First-principles data

We ran r2SCAN meta-GGA on monoclinic MgGa11Nb3O24 (space group Cm) and found that its volume is 12 Å³/atom.